DFT results

| formula | symmetry | system | method | remark | result |
|---|---|---|---|---|---|
| monoclinic In<sub>2</sub>PbBi<sub>2</sub> | C2/m | - | GGA-PBEsol | - | mean distance d<sub>avg</sub> of the 9 nearest atoms from the Pb site 3.386 Å |
| trigonal HfNb<sub>2</sub>Ru<sub>3</sub>N<sub>6</sub> | P312 | - | DFT-LDA | - | DOS near E<sub>F</sub> (about ±0.4 eV) 0.509 states/eV per atom |
| monoclinic Ba<sub>4</sub>PtP | P2/m | - | r2SCAN+SOC | - | average volume per atom 48.8 Å³/atom |
| cubic Pd<sub>3</sub>Zn | Pm-3m | +0.75% (001) biaxial strain | GGA-PBEsol | - | lowest optical phonon frequency at Γ (imaginary shown as negative) 135.6 cm⁻¹ |
| orthorhombic RbKAlF<sub>5</sub> | Pmmm | - | r2SCAN+D3(BJ) | - | static relative permittivity 4.9 |
| rhombohedral Pb<sub>3</sub>MgSe<sub>2</sub>Te<sub>2</sub> | R3m | +2% (10-10) biaxial strain | r²SCAN | - | E(ε) − E(0) 4.854 meV/atom; half-trace of the in-plane stress tensor (compression negative) 1.194 GPa |
| Zn2SeTe | R3m | - | GGA-PBEsol | without LO-TO splitting | highest-frequency Γ mode without LO–TO splitting 213 cm⁻¹ |
| LiPbF3 | R3m | - | MS1 | - | harmonic mean of the directional hole effective masses 1.506 m_0 |
| orthorhombic ZrGeO<sub>4</sub> (zirconium orthogermanate) | Cmmm | -0.75% (001) biaxial strain | HSE | - | theoretical direct band gap 3.163 eV; E(ε) − E(0) 1.681 meV/atom; half-trace of the in-plane stress tensor (compression negative) -3.042 GPa |
| FrAlO2 | Fd-3m | - | GGA-PBEsol | - | mass density 6.854 g/cc; average distance from each atom to its closest neighbor 2.175 Å; unit-cell edge length a 8.176 Å; mean distance d<sub>avg</sub> of the 4 nearest atoms from the Al site 1.770 Å |
| trigonal CsAgSnCl<sub>6</sub> | P312 | - | GGA-PBEsol | - | average electron effective mass 1.09 m_0 |
| orthorhombic Mo<sub>4</sub>C<sub>3</sub> | Cmmm | - | GGA-PBEsol | - | formation energy from the elements -0.09 eV per atom |
| orthorhombic ordered Hf<sub>3</sub>Te<sub>1.5</sub>Se<sub>0.5</sub> | Amm2 | - | HSE12s | doubtful: it includes the strain energy of another functional's geometry | ΔE<sub>mix</sub> vs. I4/mmm Hf<sub>3</sub>Te<sub>2</sub> and I4/mmm Hf<sub>3</sub>Se<sub>2</sub> 7.829 meV/atom |
| rhombohedral ordered BiSbS<sub>1.5</sub>Te<sub>1.5</sub> | R-3m | sheared by +4.5% between the [1-100] and [0001] axes | rVV10 | - | E(ε) − E(0) 4.843 meV/atom; τ 1.165 GPa |
| cubic Ti<sub>6</sub>PdSn | Pm-3 | - | r²SCAN | - | formation energy from the elements -0.33 eV per atom |
| monoclinic CsH<sub>2</sub>As | C2 | - | r²SCAN | - | average volume per atom 24.0 Å³/atom |